Simulation summary

| crystal | symmetry | system | functional | remark | result |
|---|---|---|---|---|---|
| amorphous silicon oxycarbide with 9% C and without H, containing one interstitial Al atom | - | charge 0, mean over cells | r2SCAN | the glass is a bond-switching model | Bader charge of Al in the initial-state minimum before the hop 2.07 e; total magnetic moment in the initial state of migration 1 μ_B; minimum Al–neighbour separation at the beginning of the migration path 1.71 Å; strain energy of the glass in the initial state of migration 8.55 eV |
| diamond cubic Si | Fd-3m | B on Si's site next to interstitial C, in its lowest form at each charge | r2SCAN | - | relaxation volume in charge state 0 -2.1 Å³; lowest (most negative or least positive) strain derivative of the formation energy among defect orientations, (001) biaxial tension, q = 0 -58 meV/%; largest (most positive or least negative) strain derivative of the formation energy among defect orientations, (001) biaxial tension, q = 0 165 meV/%; minimum ∂E_form/∂ε over orientations, uniaxial tension along [110] with lateral relaxation, charge state 0 -27 meV/%; maximum ∂E_form/∂ε over orientations, uniaxial tension along [110] with lateral relaxation, charge state 0 102 meV/% |